First-principles data

Formula	Space group	System	Method	Remark	Smallest-magnitude principal value of the ²⁷Al hyperfine tensor [MHz]	Aluminum-27 A-tensor principal value ranked second by magnitude [MHz]	Aluminum-27 A-tensor principal value with the largest magnitude [MHz]
alpha-aluminium oxide	R-3c, rhombohedral	H(i)–V(Al), charge 0, spin 1, about C1 symmetry, nucleus: Al with 6 O at 1.82 to 1.99 Å, 4.91 Å from the atom with the most spin	HSE06 hybrid DFT	the ground state is unsure; the isotropic part lacks core polarization	-9.98	-11.8	-11.8